DFT results

rev-vdW-DF2 run on Ge2SSe (Pmc21), two-dimensional crystal, 2 layers (remark: doubtful) finished: E_vac − E_CBM = 3.63 eV
DFT-PBEsol run on Cu2LaGe2 (I4/mmm), neutral V_Ge, 25-atom cell finished: average displacement of first-nearest-neighbor atoms away from the defect site = -0.197 angstrom, maximum change in position of a host atom = 0.242 angstrom